According to HSE, Ca3SnTe4 (Cmcm) has a theoretical band gap of 0.64 eV.

According to GGA-PBEsol, ScAlO3 (Pbcn, orthorhombic) has a theoretical band gap of 4.52 eV.

At the HSE level, Al2S3 (Cmc2_1, orthorhombic) shows a theoretical band gap of 4.56 eV. As measured, Al2S3 (α, P61) has a band gap of 4.1 eV (300 K).

At the HSE level, Cu4CdZnO8 (P2/c) shows a theoretical band gap of 1.81 eV.

According to HSE, SrTa2Si4O14 (Cm) has a theoretical band gap of 5.46 eV.

At the r²SCAN level, HfSi2O3N2 (Pbam, orthorhombic) shows a theoretical band gap of 2.23 eV.

According to HSE, Bi2O2S (Pnnm, orthorhombic) has a theoretical band gap of 1.60 eV.

According to r²SCAN+rVV10, monoclinic AgSbS2 (C2/c, monoclinic) has a theoretical band gap of 1.47 eV. Measurements on it find a band gap of 1.7 eV (miargyrite).